First-principles data

[r2SCAN+rVV10] free-standing (111) slab of nonpolar orthorhombic (Pbcn) HfO₂ with 5 cation layers, Miller indices referred to a 4.9 × 5.7 × 5.2 Å cell, 2 H₂O adsorbed per 48 Å² surface cell on each side (remark: not checked against measurements): average bond length in cation layer 1 from the surface (averaged over both surfaces) = 2.074 angstrom, average bond length in cation layer 2 from the surface (averaged over both surfaces) = 2.081 angstrom, average bond length in cation layer 3 from the surface (averaged over both surfaces) = 2.080 angstrom
[r2SCAN+rVV10] Pca2_1 Hf₀.₅Zr₀.₅O₂ (011) slab in vacuum (8 cation layers), polar axis: c, ordering: alternate Hf/Zr planes, surface substitution: O → 2 F, count on each face: 2 per 37 Å² cell (remark: not checked against measurements): average bond length d_avg in cation layer 1 counted from the face on the positive side of the polarization = 2.053 angstrom, average bond length d_avg in cation layer 2 counted from the face on the positive side of the polarization = 2.126 angstrom, average bond length d_avg in cation layer 3 counted from the face on the positive side of the polarization = 2.127 angstrom, average bond length d_avg in cation layer 4 counted from the face on the positive side of the polarization = 2.128 angstrom, average bond length d_avg in cation layer 5 counted from the face on the positive side of the polarization = 2.122 angstrom, average bond length d_avg in cation layer 6 counted from the face on the positive side of the polarization = 2.130 angstrom
[r2SCAN+rVV10] isolated slab with 6 metal-atom layers built from bulk P21/c ZrO₂ in the (001) orientation, 1 O adsorbed as peroxide per 27 Å² cell on each surface (remark: not checked against measurements): average bond length in cation layer 1 from the surface (averaged over both surfaces) = 2.120 angstrom, average bond length in cation layer 2 from the surface (averaged over both surfaces) = 2.136 angstrom, average bond length in cation layer 3 from the surface (averaged over both surfaces) = 2.138 angstrom
[r2SCAN+rVV10] 6-cation-layer brookite TiO₂(001) slab in vacuum, indices based on a 9.2 × 5.4 × 5.1 Å unit cell, F substituted for 2 O per 50 Å² on each face, 2 F per O removed (remark: not checked against measurements): average nearest-neighbour bond length in cation plane 1 starting from the higher-vacuum-level face = 1.883 angstrom, average nearest-neighbour bond length in cation plane 2 starting from the higher-vacuum-level face = 1.939 angstrom, average nearest-neighbour bond length in cation plane 3 starting from the higher-vacuum-level face = 1.943 angstrom, average nearest-neighbour bond length in cation plane 4 starting from the higher-vacuum-level face = 1.942 angstrom, average nearest-neighbour bond length in cation plane 5 starting from the higher-vacuum-level face = 1.935 angstrom, average nearest-neighbour bond length in cation plane 6 starting from the higher-vacuum-level face = 1.877 angstrom
[r2SCAN+rVV10] a free-standing (010) film of 3 cation layers cut from θ (C2/m) Al2O3, indexed on a 11.8 × 2.9 × 5.6 Å cell, bare (remark: not checked against measurements; the film left that phase as it relaxed, and what it became depends on the search): average bond length in cation layer 1 from the surface (averaged over both surfaces) = 1.780 angstrom, average bond length in cation layer 2 from the surface (averaged over both surfaces) = 1.830 angstrom
[r2SCAN+rVV10] a free-standing (100) film of 9 cation layers cut from rock salt (Fm-3m) GaN, bare (remark: not checked against measurements): average bond length in cation layer 1 from the surface (averaged over both surfaces) = 2.100 angstrom, average bond length in cation layer 2 from the surface (averaged over both surfaces) = 2.110 angstrom, average bond length in cation layer 3 from the surface (averaged over both surfaces) = 2.108 angstrom, average bond length in cation layer 4 from the surface (averaged over both surfaces) = 2.109 angstrom, average bond length in cation layer 5 from the surface (averaged over both surfaces) = 2.109 angstrom
[r2SCAN+rVV10] isolated slab of 2 cation layers cut parallel to the (001) plane of β-Ga₂O₃ (space group C2/m), indices in the a, b, c = 12.2, 3.0, 5.8 Å setting, adsorbate-free (remark: not checked against measurements; the film left that phase as it relaxed, and what it became depends on the search): average bond length in cation layer 1 from the surface (averaged over both surfaces) = 1.864 angstrom